Simulation summary

Formula & Space group & Case & Theory & Remark & Result & experiment \\
\hline
C15 NbCo$_2$ & - & -1.2% axial strain in the [111] direction & r²SCAN & - & computed band gap 0.00 eV & unstrained NbCo2 (MgCu2 type, Fd-3m): band gap = 0 eV (a metal, no gap) \\
ScHf2Fe9 & R-3m & -1.5% uniaxial strain along [0001] & GGA-PBEsol & - & lattice constant a 4.813 Å; lattice constant c 23.00 Å; density 9.766 g/cm³; mean distance to the nearest neighbour 2.465 Å; shortest distance from Hf to its first shell of neighbours 2.747 Å; longest distance from Hf to its first shell of neighbours 3.249 Å & - \\
Pb$_4$Zn$_2$Se$_5$Te & P3m1 & - & PET-MAD-S 1.6 (machine-learned potential) & without LO-TO splitting & top optical phonon 207 cm-1 & - \\
Mo-Pt-Co compound Mo$_2$PtCo$_5$ & Amm2 & - & mBEEF & - & net moment 0.56 μB/atom & - \\